Simulation summary

Formula; Symmetry; System; Theory; Energy of cleavage [J m-2]
3R-MoS2; R3m; 2D sheet, 4 monolayers; PBE+D3(BJ); 0.6